DFT results

Pd$_6$AgZn [P4/mmm] by DFT (r2SCAN) → interband ε2 (0.5 eV) 69, interband ε2 (0.75 eV) 39, interband ε2 (1 eV) 26, interband ε2 (1.25 eV) 22, interband ε2 (1.5 eV) 21, interband ε2 (2 eV) 17
Ta$_3$Rh$_7$ [C2/m] by DFT (r2SCAN) → interband ε2 (3 eV) 30, interband ε2 (5 eV) 12
Ti2TaCo [P4/mmm] by DFT (r2SCAN) → interband ε2 (0.5 eV) 63, interband ε2 (0.75 eV) 53, interband ε2 (1 eV) 41, interband ε2 (1.25 eV) 37, interband ε2 (1.5 eV) 35, interband ε2 (2 eV) 23
Fe$_3$AuAl$_4$ [P4/mmm] by DFT (r2SCAN) → interband ε2 (0.5 eV) 31, interband ε2 (0.75 eV) 23, interband ε2 (1 eV) 22, interband ε2 (1.25 eV) 21, interband ε2 (1.5 eV) 23, interband ε2 (2 eV) 18
Ba2PdAu3Sn4 [P-4m2] by DFT (r2SCAN) → interband ε2 (0.5 eV) 52, interband ε2 (0.75 eV) 33, interband ε2 (1 eV) 25, interband ε2 (1.25 eV) 25, interband ε2 (1.5 eV) 17, interband ε2 (2 eV) 13
Sc6Pd5Sb [Cmmm] by DFT (r2SCAN) → interband ε2 (0.5 eV) 103, interband ε2 (0.75 eV) 39, interband ε2 (1 eV) 23, interband ε2 (1.25 eV) 14, interband ε2 (1.5 eV) 10, interband ε2 (2 eV) 8.0
AuSb$_2$S$_2$ [P2$_1$/m] by r2SCAN+rVV10 → interband ε2 (0.5 eV) 1.6, interband ε2 (0.75 eV) 0.92, interband ε2 (1 eV) 4.3, interband ε2 (1.25 eV) 17, interband ε2 (1.5 eV) 16, interband ε2 (2 eV) 9.8
Mg$_{14}$AlSi [P$\bar{6}$m2] by DFT (r2SCAN) → interband ε2 (3 eV) 4.3, interband ε2 (5 eV) 0.78
Sr$_2$FeTcO$_6$ [I4/m] by r2SCAN+U → interband ε2 (3 eV) 2.3, interband ε2 (5 eV) 3.1
Sc$_4$MgZn$_5$ [P4/mmm] by DFT (r2SCAN) → interband ε2 (0.5 eV) 51, interband ε2 (0.75 eV) 31, interband ε2 (1 eV) 26, interband ε2 (1.25 eV) 22, interband ε2 (1.5 eV) 26, interband ε2 (2 eV) 18
AgNiSe$_2$ [P6$_3$/mmc] by DFT (r2SCAN) → interband ε2 (0.5 eV) 23, interband ε2 (0.75 eV) 9.8, interband ε2 (1 eV) 15, interband ε2 (1.25 eV) 17, interband ε2 (1.5 eV) 10, interband ε2 (2 eV) 11
VMnCoIr [Pmmm] by DFT (r2SCAN) → interband ε2 (0.5 eV) 57, interband ε2 (0.75 eV) 49, interband ε2 (1 eV) 39, interband ε2 (1.25 eV) 28, interband ε2 (1.5 eV) 25, interband ε2 (2 eV) 29
Co4PdS8 [C2/m] by DFT (r2SCAN) → interband ε2 (3 eV) 11, interband ε2 (5 eV) 6.3
CaPd$_6$Sb$_4$ [P$\bar{6}$m2] by DFT (r2SCAN) → interband ε2 (3 eV) 10, interband ε2 (5 eV) 7.3
V3NiRu4 [I4/mmm] by DFT (r2SCAN) → interband ε2 (0.5 eV) 49, interband ε2 (0.75 eV) 62, interband ε2 (1 eV) 69, interband ε2 (1.25 eV) 68, interband ε2 (1.5 eV) 60, interband ε2 (2 eV) 45
TaCoRuIn [F-43m] by DFT (r2SCAN) → interband ε2 (0.5 eV) 31, interband ε2 (0.75 eV) 20, interband ε2 (1 eV) 11, interband ε2 (1.25 eV) 17, interband ε2 (1.5 eV) 17, interband ε2 (2 eV) 17
Sr$_2$Ir$_4$SnGe$_3$ [P$\bar{4}$m2] by DFT (r2SCAN) → interband ε2 (3 eV) 8.3, interband ε2 (5 eV) 6.2
La$_3$Rh$_4$Si$_2$ [C2/m] by DFT (r2SCAN) → interband ε2 (0.5 eV) 45, interband ε2 (0.75 eV) 35, interband ε2 (1 eV) 28, interband ε2 (1.25 eV) 26, interband ε2 (1.5 eV) 29, interband ε2 (2 eV) 21
Ti$_3$Nb$_3$Ge$_4$ [Amm2] by DFT (r2SCAN) → interband ε2 (0.5 eV) 65, interband ε2 (0.75 eV) 51, interband ε2 (1 eV) 38, interband ε2 (1.25 eV) 30, interband ε2 (1.5 eV) 25, interband ε2 (2 eV) 19
Sr2RhAs2 [C2/m] by r2SCAN+rVV10 → interband ε2 (3 eV) 7.1, interband ε2 (5 eV) 6.4
La$_2$RuCu$_3$Ga$_4$ [P$\bar{4}$m2] by DFT (r2SCAN) → interband ε2 (0.5 eV) 109, interband ε2 (0.75 eV) 54, interband ε2 (1 eV) 41, interband ε2 (1.25 eV) 30, interband ε2 (1.5 eV) 26, interband ε2 (2 eV) 16
Bi$_3$SbAs$_4$ [Pm$\bar{3}$m] by r2SCAN+rVV10 → interband ε2 (0.5 eV) 356, interband ε2 (0.75 eV) 451, interband ε2 (1 eV) 172, interband ε2 (1.25 eV) 76, interband ε2 (1.5 eV) 37, interband ε2 (2 eV) 12
La3Rh2Ga3 [C2/m] by DFT (r2SCAN) → interband ε2 (0.5 eV) 54, interband ε2 (0.75 eV) 47, interband ε2 (1 eV) 38, interband ε2 (1.25 eV) 32, interband ε2 (1.5 eV) 27, interband ε2 (2 eV) 20
IrPtSb$_4$ [P2$_1$/c] by DFT (r2SCAN) → interband ε2 (3 eV) 21, interband ε2 (5 eV) 10